{"compound": "SrNpP2O8", "space_group": "#64", "method": "r²SCAN", "computed E_g^dir [eV]": 1.64, "computed E_g (with SOC) [eV]": 1.40}
{"compound": "Sr2LiSiO4F", "space_group": "#11", "method": "HSE06", "computed E_g^dir [eV]": 6.81, "computed E_g (with SOC) [eV]": 6.73}
{"compound": "Cs3KAu2Bi2", "space_group": "Pm", "method": "HSE06", "computed E_g^dir [eV]": 1.34, "computed E_g (with SOC) [eV]": 1.29, "computed smallest same-k valence-to-conduction gap with SOC [eV]": 1.37}
{"compound": "AgK3O2", "space_group": "#58", "method": "HSE06", "computed E_g^dir [eV]": 3.14, "computed E_g (with SOC) [eV]": 3.05}
{"compound": "K2NpSnCl8", "space_group": "P2/m", "method": "r²SCAN+U", "computed E_g^dir [eV]": 1.12, "computed E_g (with SOC) [eV]": 1.07}
{"compound": "VSb3P6O24", "space_group": "#146", "method": "r²SCAN+U", "computed E_g^dir [eV]": 1.71, "computed E_g (with SOC) [eV]": 1.70}
{"compound": "LiPu2Br6", "space_group": "P-31m", "method": "HSE06", "computed E_g^dir [eV]": 0.29}
{"compound": "CsRbWF6", "space_group": "P-31c", "method": "r²SCAN+U", "computed E_g^dir [eV]": 2.31, "computed E_g (with SOC) [eV]": 2.23}